Computed values

Tl2CdCl4 [I4/mmm], on the lattice of Cs2CdCl4 by rSCAN → calculated lowest direct band-gap energy E_dir 3.883 eV
zinc-blende MgSe by HSE06@PBE → calculated lowest direct band-gap energy E_dir 3.564 eV; vs experiment: band gap = 4.05 eV (zinc blende, 300 K)